First-principles data

Formula & Symmetry & Case & Functional & Remark & Result \\
\hline
HfPd2Au & P4/mmm & (110) surface, 12.1 Å film & LDA (VWN) & - & theoretical band gap 0.00 eV \\
SiGe5C4 & Cm & - & r2SCAN & - & near-Fermi-level density of states (DOS, window half-width ≈ 0.4 eV) 0.082 states/eV per atom; alloy formation enthalpy from the Imm2 parent compounds Ge3C2 and Si3C2 -19.72 meV per atom \\
In2SeS & P2/m & (100) surface, 13.9 Å film & HSE03+SOC & doubtful: it includes the strain energy of another functional's geometry & surface energy 0.73 J/m² \\
Ni3Te2Se4 & C2/m & - & SevenNet-l3i5 (machine-learned potential) & - & minimum optical phonon frequency ω_min at the Γ point (imaginary modes negative) 51.83 cm^-1 \\
hafnium sulfide (HfS2) & R-3m & two-dimensional (2D) nanosheet, 2L & evGW0@PBEsol & - & theoretical minimum vertical band gap 3.532 eV \\
CsVSe2 & C2/c & - & SevenNet-l3i5 (machine-learned potential) & - & ΔHf -0.97 eV per atom \\
La8SiGe5 & I-4 & neutral La interstitial, 28-atom supercell & HSE06 & - & near-Fermi-level density of states (DOS, window half-width ≈ 0.4 eV) 0.475 states/eV per atom \\
Ti10Ga6N & P-31m & Bi substituting for Ti (site 2 of 3), 1 in 20 & r2SCAN & - & near-Fermi-level density of states (DOS, window half-width ≈ 0.4 eV) 0.774 states/eV per atom \\
rubidium selenide (Rb2Se5) & C2/m & (010) surface, film thickness 12.7 Å & HSE12 & - & theoretical band gap 1.88 eV \\
copper tantalum niobium antimonide (Cu2Ta3NbSb6) & Fmm2 & - & r2SCAN & - & mean interatomic distance between tantalum and its 9 nearest neighbouring atoms 2.877 angstrom \\
AlIn4P4As & I-4m2 & (100) surface, film thickness 8.3 Å & HSE06 & doubtful: it includes the strain energy of another functional's geometry & surface energy 0.68 J/m² \\
iron germanide (Fe2Ge) & P-62m & (10-10) surface, film thickness 22.8 Å & r2SCAN & - & magnetization M 1.58 μB/atom \\